Calculated properties

Within r2SCAN meta-GGA, Fe3ScIr2O9 (P63/mcm, No. 193) is found to have a net spin moment of 0.00 μB/atom.